DFT results

| compound | space group | system | expt. | theory | remark | result |
|---|---|---|---|---|---|---|
| AgRbK2Cl4 | P2/m | - | - | HSE06 | - | atomic volume 32 Å³ per atom |
| Ca2NdRuO6 | Fm-3m | - | - | SOGGA11 | doubtful | magnetic moment 0.1 μ_B/atom |
| pyrite-type TiO2 | Pa-3 | - | TiO2 (anatase, I41/amd): electron mass = 1 m_e (approximate) | WC | - | electron effective mass m* 0.77 m0 |
| CaSrZn2Sn2 | P-3m1 | - | - | r2SCAN | - | D_calc 5.160 g/cm³; average nearest-neighbour interatomic distance 2.898 Å; unit cell dimension a 4.581 Å; c 8.782 Å; ⟨dNN⟩ (Ca site, 12-fold coordination) 3.343 Å |
| Ba3SrSn2O6 | P-3m1 | - | - | PBEsol+D3(BJ) | doubtful: it includes the strain energy of another functional's geometry | heat of formation -2.4 eV per atom |
| SrPd3Au2 | P6/mmm | - | - | LDA | - | optical reflectance for 589 nm light 58.23 %; refractive index n (λ = 589 nm) 2.541; extinction coefficient at 589 nm 3.434; refractive index n (λ = 193 nm) 1.145; extinction coefficient at 193 nm 1.398 |
| LiY2RuO6 | P21/c | on the lattice of LiLa2RuO6 | - | PBEsol | doubtful | harmonic mean of the directional hole effective masses 2.190 m0 |
| RbLi2BrCl2 | Immm | -0.8% uniaxial strain along [010] | - | HSE06 | - | atomic volume 25 Å³ per atom |
| Co4P4Se3S | R3 | +3% biaxial strain in the (11-20) plane | - | HSE06 | - | calculated direct band gap 1.909 eV; strain energy 25.85 meV atom⁻¹; average in-plane stress (σxx + σyy)/2 (tensile > 0) 9.146 GPa |
| RhNi6Cu | P4/mmm | - | - | PET-OMat-S (machine-learned potential) | - | elastic stiffness coefficient c44 125.2 GPa; polycrystalline Poisson's ratio ν (Hill average) 0.306; longitudinal wave velocity of the polycrystalline aggregate 5.724 km s⁻¹; transverse sound velocity vt of the polycrystalline aggregate 3.028 km s⁻¹; ΘD (elastic) 448.1 K |
| MgHfPtZn | P-42m | - | - | PET-OMat-S (machine-learned potential) | - | B0 119 GPa |
| Mg2PbZnSe4 | Pm | - | - | PBEsol | - | heat of formation -0.8 eV per atom |
| Ti2Co4AgIr | P4/mmm | - | - | r2SCAN | - | atomic volume 13 Å³ per atom |
| CaPd2SiP | I4mm | +1% uniaxial strain along [100] | - | WC | - | near-Fermi-level density of states (DOS, window half-width ≈ 0.2 eV) 0.445 states/eV per atom |
| 2H-Ge | - | +4.5% biaxial strain in the (11-20) plane, other dimensions held | - | PBEsol | - | strain energy 43.66 meV atom⁻¹; average in-plane stress (σxx + σyy)/2 (tensile > 0) 6.218 GPa |
| Ba4Al6O12Te | I-43m | - | - | PBEsol | - | heat of formation -2.9 eV per atom |